Computed values

compound & case & theory & remark & distance from the Au atom to its nearest neighbour, Al (charge -5) [Å] \\
\hline
corundum (aluminum oxide) & gold at an interstitial site (Au_i) & DD-RSH-CAM & this charge state isn't settled & 2.22 \\